HfTiIr6 (Fm-3m) was studied in DFT (r2SCAN), where its density of states within about 0.4 eV of the Fermi level equals 0.708 states/eV per atom, its highest zone-centre vibration of the computed cell equals 214.4 cm⁻¹ and its energy of mixing from TiIr3 and HfIr3 in the Pm-3m structure equals 17.28 meV/atom.
Within rVV10, monoclinic HfSn₂Se₄Te₂ (C2/m) is found to have a density of states within about 0.4 eV of the Fermi level of 0.358 states/eV per atom, a shear modulus (Hill average) of 9.85 GPa, a Young's modulus (Hill average) of 26.01 GPa, a highest zone-centre vibration of the computed cell of 193.2 cm⁻¹ and a Poisson's ratio (Hill average) of 0.320.